At the GGA-PBEsol level, monoclinic BaBiO3 in C2/m, #12 shows a lowest optical-branch frequency at the BZ center (negative for an imaginary mode) of 49.32 cm⁻¹.
At the GGA-PBEsol level, ordered Cd0.75Mg0.25Se0.25Te0.75 in R3m, #160 shows a volume per atom of 32.3 A^3/atom.